1. trigonal RhCo3Ru2 (#156): PBEsol (remark: doubtful: the cell and its end members may not have kept one structure) ΔH_mix relative to RuCo2 (P-3m1) and RuRh2 (P-3m1) 17.82 meV per atom